Simulation summary

Gd3Co2Zn (P4/mmm)
functional: PBEsol
remark: doubtful
calculated band gap: 0.0 eV

Mg3BeTe4 (P-4m2, no. 115)
functional: SevenNet-0 (machine-learned potential)
elastic constant C44: 19.01 GPa
Poisson's ratio (Hill average): 0.339
longitudinal speed of sound in a polycrystal: 4.016 km/s
transverse speed of sound in a polycrystal: 1.981 km/s
elastic Debye temperature: 210.2 K